Calculations on La on Hf's site next to interstitial Cu in monoclinic HfO2 in P21/c (charge +1, spin 1/2, about C1 symmetry, nucleus: Hf with 7 O at 2.06 to 2.21 Å and 1 Cu at 2.56 Å, 2.56 Å from the atom with the most spin) with HSE06 (remark: hardly checked against measurements for such a metal; the isotropic part lacks core polarization) yield an isotropic ¹⁷⁷Hf hyperfine coupling a of -5.43 MHz and an axial ¹⁷⁷Hf hyperfine coupling b (A∥ = a + 2b) of -0.30 MHz.